1. initially bare Ge(100), with buckled dimers (p(2×2)), after adsorbing 1.6 N per nm², 1.28 nm² cell: r2SCAN+rVV10 (remark: a rebuilt layer, which a real surface needn't reach; this method missed its lab check on level shifts) vacuum level shift relative to the unmodified surface, referenced to the electrostatic potential deep in the slab -0.04 eV
2. initially bare monoclinic HfO2(-111), after adsorbing 0.8 HF per nm², 1.31 nm² cell: HSE06//r2SCAN+rVV10 (remark: a rebuilt layer, which a real surface needn't reach) vacuum level shift relative to the unmodified surface, referenced to the electrostatic potential deep in the slab -0.15 eV
3. Si(110) bearing one H per top Si atom, following adsorption of 3.2 HCl per nm², 1.25 nm² surface cell: rev-vdW-DF2//r2SCAN+rVV10 (remark: a rebuilt layer, which a real surface needn't reach; r2SCAN+rVV10 missed its lab check on level shifts) vacuum level shift relative to the unmodified surface, referenced to the electrostatic potential deep in the slab 0.45 eV
4. a rearranged form of amorphous Si3N4 with NH2 and NH, after replacing 1.7 NH2 per nm² by Cl, 1.16 nm² cell: RPBE//r2SCAN+rVV10 (remark: one patch of a glass that a learned potential made) vacuum level shift relative to the unmodified surface, referenced to the electrostatic potential deep in the slab 0.54 eV
5. wurtzite ZnO(0001), hydroxylated (5.6 bridging OH nm⁻²), after HCl uptake of 7.4 nm⁻², 1.08 nm² surface cell: r2SCAN+rVV10 (remark: a rebuilt layer, which a real surface needn't reach; the polar slab has an unscreened field) vacuum level shift relative to the unmodified surface, referenced to the electrostatic potential deep in the slab 2.58 eV
6. rearranged hydroxylated (OH-terminated) hexagonal La<sub>2</sub>O<sub>3</sub>(0001) surface at an adsorbed HCl coverage of 0.8 nm⁻², 1.20 nm² surface cell: rev-vdW-DF2//r2SCAN+rVV10 vacuum level shift relative to the unmodified surface, referenced to the electrostatic potential deep in the slab 0.94 eV
7. hydroxylated MgO(111), with 13.1 bridging OH per nm², after replacing 1.1 OH per nm² by Cl, 0.92 nm² cell: rev-vdW-DF2//r2SCAN+rVV10 vacuum level shift relative to the unmodified surface, referenced to the electrostatic potential deep in the slab 0.91 eV
8. initially clean GaAs(110) after adsorption of 17.7 Cl atoms per nm², 1.35 nm² surface cell: HSE06//r2SCAN+rVV10 (remark: a rebuilt layer, which a real surface needn't reach; r2SCAN+rVV10 missed its lab check on level shifts) vacuum level shift relative to the unmodified surface, referenced to the electrostatic potential deep in the slab 1.34 eV
9. silanol-terminated alpha-cristobalite SiO<sub>2</sub> (101) surface (4.9 single OH/nm²) after a HCl uptake of 0.6 molecules/nm², 1.63 nm² surface cell: RPBE//r2SCAN+rVV10 vacuum level shift relative to the unmodified surface, referenced to the electrostatic potential deep in the slab -0.01 eV
10. AlN(10-10), with one F on each top Al and one H on each top N, after replacing 1.1 N per nm² by 3 F each, 0.93 nm² cell: rev-vdW-DF2//r2SCAN+rVV10 (remark: a rebuilt layer, which a real surface needn't reach) vacuum level shift relative to the unmodified surface, referenced to the electrostatic potential deep in the slab 0.35 eV
11. H-adsorbed a-InGaZnO<sub>4</sub> (surface density 3.4 H nm⁻², no preadsorbed species), 1.16 nm² surface cell: RPBE//r2SCAN+rVV10 (remark: a rebuilt layer, which a real surface needn't reach; one patch of a glass that a learned potential made) vacuum level shift relative to the unmodified surface, referenced to the electrostatic potential deep in the slab -0.78 eV
12. fluorinated bixbyite In<sub>2</sub>O<sub>3</sub>(111) with a bridging F density of 3.4 nm⁻², after 2-for-1 replacement of 2.3 O nm⁻² by F, 1.78 nm² surface cell: HSE06//r2SCAN+rVV10 (remark: a rebuilt layer, which a real surface needn't reach) vacuum level shift relative to the unmodified surface, referenced to the electrostatic potential deep in the slab 0.34 eV
13. OH-terminated 4H-SiC(0001) (one OH per surface Si) with 6.1 OH/nm² replaced by F, 0.98 nm² surface cell: r2SCAN+rVV10 (remark: on the hexagonally stacked one of this polytype's two terraces; the starting surface has a lower form; this method missed its lab check on level shifts) vacuum level shift relative to the unmodified surface, referenced to the electrostatic potential deep in the slab 0.87 eV
14. initially bare anatase TiO2(101), after replacing 7.8 O per nm² by 2 Cl each, 1.16 nm² cell: HSE06//r2SCAN+rVV10 (remark: a rebuilt layer, which a real surface needn't reach) vacuum level shift relative to the unmodified surface, referenced to the electrostatic potential deep in the slab 1.51 eV
15. initially bare Si0.5Ge0.5(100), with buckled dimers (p(2×2)), after adsorbing 0.8 HF per nm², 1.23 nm² surface cell: rev-vdW-DF2//r2SCAN+rVV10 (remark: one random arrangement of the alloy; r2SCAN+rVV10 missed its lab check on level shifts) vacuum level shift relative to the unmodified surface, referenced to the electrostatic potential deep in the slab 0.12 eV
16. initially bare NiO(100), after replacing 2.9 O per nm² by 2 Cl each, 1.38 nm² cell: r2SCAN+rVV10 (remark: a rebuilt layer, which a real surface needn't reach) vacuum level shift relative to the unmodified surface, referenced to the electrostatic potential deep in the slab 1.59 eV
17. α-Al<sub>2</sub>O<sub>3</sub>(0001) (initially bare) at a coverage of 10.2 HCl/nm², 1.37 nm² surface cell: rev-vdW-DF2//r2SCAN+rVV10 (remark: a rebuilt layer, which a real surface needn't reach) vacuum level shift relative to the unmodified surface, referenced to the electrostatic potential deep in the slab 1.87 eV
18. initially clean rutile SnO<sub>2</sub>(110) with 1.6 adsorbed HCl molecules per nm², 1.29 nm² surface cell: r2SCAN+rVV10 (remark: sensitive to the slab's thickness) vacuum level shift relative to the unmodified surface, referenced to the electrostatic potential deep in the slab -0.03 eV
19. hydroxylated monoclinic ZrO<sub>2</sub> (-111) slab, 4.5 bridging OH per nm², 4.5 OH per nm² replaced by Cl, 1.33 nm² surface cell: rev-vdW-DF2//r2SCAN+rVV10 vacuum level shift relative to the unmodified surface, referenced to the electrostatic potential deep in the slab 1.50 eV
20. initially clean InP(110) after adsorption of 16.3 Cl atoms per nm², 1.47 nm² surface cell: rev-vdW-DF2//r2SCAN+rVV10 (remark: a rebuilt layer, which a real surface needn't reach; r2SCAN+rVV10 missed its lab check on level shifts) vacuum level shift relative to the unmodified surface, referenced to the electrostatic potential deep in the slab 1.38 eV
21. diamond (100) surface, initially bare with (2×1) symmetric dimers, with 4.0 × 10¹⁴ H atoms/cm² adsorbed, 1.01 nm² surface cell: RPBE//r2SCAN+rVV10 (remark: r2SCAN+rVV10 missed its lab check on level shifts; r2SCAN+rVV10's magnetism here may be an artefact) vacuum level shift relative to the unmodified surface, referenced to the electrostatic potential deep in the slab -0.76 eV
22. restructured bare (010)-oriented beta-Ga<sub>2</sub>O<sub>3</sub> surface after exchanging 10.2 × 10¹⁴ O atoms/cm² for 2 F apiece, 1.37 nm² surface cell: r2SCAN+rVV10 (remark: a rebuilt layer, which a real surface needn't reach) vacuum level shift relative to the unmodified surface, referenced to the electrostatic potential deep in the slab 0.82 eV